DFT results

We ran DFT-HSE06 on Ca₂SeS (R3̄m) and found that its average volume per atom is 24.6 Å^3/atom.
When wurtzite magnesium telluride (P6₃mc) is calculated with at 0 K, r2SCAN+rVV10, the largest clamped electro-optic coefficient is 0.65 pm/V, the clamped Pockels figure of merit n³r maximised over direction is 7.3 pm/V and the maximum clamped n³r/ε (ε along the applied field) is 0.97 pm/V.
We ran DFT-r2SCAN on Sc₅Pt₂Bi (I4/mcm) and found that its E_form is -0.96 eV/atom.
We ran DFT-PBEsol on Zr₆MoTe₂ (P6̄2m) and found that its magnetic moment is 0.00 Bohr magnetons per atom.
We ran r2SCAN+rVV10 on Ti6C3O4 (R-3m) (wavelength: 633, thickness: 10) and found that its yellowness (b*) is -2, its CIELAB chroma C*_ab is 6, its planar-surface α_s is 53 %, its visible light transmission (VLT) at 10 nm film thickness is 47 %, its hyperbolic bandwidth is 0.24 eV and its difference in reflectivity between polarization directions at a wavelength of 633 nm is 12 points.
When LiSn (Pm3̄m) (wavelength: 800, thickness: 10) is calculated with DFT-PBEsol, the smallest principal value of ħω_p is 9.27 eV, the second-largest principal plasma energy ħω_p as a fraction of the largest is 1, the reflectance R at λ = 800 nm is 94 %, the plasmonic quality factor −ε_1/ε_2 at 800 nm is 5.20, the perceptual lightness L* is 97 and the a* value is -4.
When RuPtP (F4̄3m) is calculated with DFT-r2SCAN, the E_form is -0.54 eV/atom.
We ran r2SCAN with independent particles and HSE06's gap, at 589 nm on cubic boron arsenide (gap: HSE06, wavelength: 589, thickness: 500) and found that its index of refraction at λ = 589 nm (if hν is below the direct bandgap) is 3.06 and its Δn at 589 nm (for hν < direct E_g) is 0.000.